Within r²SCAN, C<sub>3</sub>GaN<sub>6</sub>Sc (space group P-6c2, no. 188) is found to have an ε<sub>inf</sub> of 4.10, a frequency of the lowest Γ-point optical mode of -8 cm-1 and a highest phonon frequency at Γ with the non-analytical term correction of 2284 cm-1.
GaLiO<sub>6</sub>Si<sub>2</sub> (space group C2/c, no. 15) was studied in HSE06, where its ε<sub>inf</sub> equals 2.84, its frequency of the lowest Γ-point optical mode equals 79 cm-1 and its highest phonon frequency at Γ with the non-analytical term correction equals 1202 cm-1.